HSE06 on r2SCAN geometries run on a-InGaZnO4, In atom (bonded to 5 O; 3.30 Å from the defect) at interstitial H (charge +1; as a hydroxyl; nearest metals Ga at 2.5 Å, In at 2.6 Å, In at 2.8 Å, Zn at 2.8 Å and Ga at 2.8 Å) (remark: such values missed their lab check, which had only other elements; a learned potential made the glass) finished: C_Q(¹¹⁵In) = 236 MHz
HSE06 on r2SCAN geometries run on amorphous In-Ga-Zn oxide (In:Ga:Zn = 4:1:1), In atom (bonded to 5 O; to 6 O without the defect; 2.82 Å from the defect) at interstitial H (charge -1; as a hydroxyl; nearest metals In at 2.6 Å, In at 2.6 Å, Zn at 2.7 Å, In at 2.8 Å and In at 2.8 Å) (remark: such values missed their lab check, which had only other elements; a learned potential made the glass; metals trap two of the electrons, and in HSE06 such forms are almost never as stable as charge +1) finished: C_Q(¹¹⁵In) = -322 MHz
r2SCAN with semicore states run on amorphous In-Ga-Zn-O (In:Ga:Zn = 3:1:2), In atom (bonded to 6 O at 2.09 to 2.22 Å), undefected host, quenched structure no. 2 (remark: such values missed their lab check, which had only other elements; a learned potential made the glass) finished: C_Q(¹¹⁵In) = -164 MHz
r2SCAN with semicore states run on amorphous In-Ga-Zn-O (In:Ga:Zn = 5:1:3), In atom (bonded to 6 O at 2.13 to 2.27 Å) (the lower in coupling of 2 such), undefected host, quenched structure no. 2 (remark: such values missed their lab check, which had only other elements; a learned potential made the glass) finished: C_Q(¹¹⁵In) = -162 MHz